DFT results

- GaV2O4 (I41/amd): r²SCAN+U imaginary dielectric function ε2 (interband only) at 0.5 eV 0.22, imaginary dielectric function ε2 (interband only) at 0.75 eV 0.10, imaginary dielectric function ε2 (interband only) at 1 eV 0.18, imaginary dielectric function ε2 (interband only) at 1.25 eV 0.30, imaginary dielectric function ε2 (interband only) at 1.5 eV 0.15, imaginary dielectric function ε2 (interband only) at 2 eV 0.03
- VNi2 (Cmcm): r2SCAN d ln μ/d ln V of the magnetic moment μ 2.23, inverse volume compressibility 222 GPa
- C14H10CdN12S2 (P21/c): r²SCAN+rVV10 H 1s electron count per atom (filled states) 0.7, mean energy of the filled hydrogen 1s states measured from the valence band edge -6.73 eV, S 3p electron count per atom (filled states) 4.4, mean energy of the filled sulfur 3p states measured from the valence band edge -2.01 eV
- NaMn3V4O12 (C2/m): HSE06 calculated E_gap 0.00 eV
- CrZrSe3 (R-3): r2SCAN plasma frequency 1.61 eV, √⟨v_F²⟩ 2.98 ×10⁵ m/s, bulk resistivity × electron mean free path 60.8 ×10⁻¹⁶ Ω m², plasma frequency along the direction where it is lowest 1.53 eV, largest principal plasma frequency 1.75 eV, ρλ product along the best axis 54.3 ×10⁻¹⁶ Ω m²
- CaCuP2O7 (P21/c): r2SCAN hole effective mass along the a axis 2.0 m0
- InF2 (C2/m): r2SCAN average volume of indium atoms by Bader partitioning 16.1 Å³, average volume of fluorine atoms by Bader partitioning 14.1 Å³
- Li2Ba6Pb3(P4O13)2(P2O7)2 (P-1): r²SCAN shifted to the HSE06 gap long-wavelength refractive index 1.70, electronic part of the relative permittivity (εel) 2.90, 589 nm refractive index 1.72, birefringence in the long-wavelength limit 0.012, birefringence value (Δn) at λ = 589 nm 0.013, Abbe number (νd) 54
- La2Ni4Al3 (Cmce): r2SCAN imaginary dielectric function ε2 (interband only) at 3 eV 15, imaginary dielectric function ε2 (interband only) at 5 eV 8.8
- BaSrNi (P21/m): r²SCAN+rVV10 E_form 0.05 eV atom⁻¹
- MnIr2Te6 (C2/m): r2SCAN Mn magnetic moment 3.70 μB, Ir magnetic moment -0.05 μB
- Sc4MgPd2Ag (R-3m): r2SCAN (remark: metallic, and in good metals electrons carry most of the heat) B/G ratio 3.44, speed of sound (longitudinal) 4.74 km/s, transverse acoustic velocity 2.17 km/s, average sound velocity 2.45 km/s, Debye temperature 271 K, minimum phonon thermal conductivity 0.70 W m⁻¹ K⁻¹
- L12 Pd3Au: r2SCAN imaginary dielectric function ε2 (interband only) at 0.5 eV 59, imaginary dielectric function ε2 (interband only) at 0.75 eV 41, imaginary dielectric function ε2 (interband only) at 1 eV 33, imaginary dielectric function ε2 (interband only) at 1.25 eV 29, imaginary dielectric function ε2 (interband only) at 1.5 eV 24, imaginary dielectric function ε2 (interband only) at 2 eV 17
- Sb3Te2Se2 (C2/m): r²SCAN+rVV10 calculated E_gap 0.00 eV
- trirutile MnSb2O6: r²SCAN+U O 2p electron count per atom (filled states) 5.1, mean energy of the filled oxygen 2p states measured from the valence band edge -4.34 eV
- YZnInS3 (Cmcm): r2SCAN Y 4d electron count per atom (filled states) 1.8, Zn 3d electron count per atom (filled states) 10, mean energy of the filled zinc 3d states measured from the valence band edge -7.01 eV, In 5s electron count per atom (filled states) 1.9, mean energy of the filled indium 5s states measured from the valence band edge -2.86 eV, In 5p electron count per atom (filled states) 0.8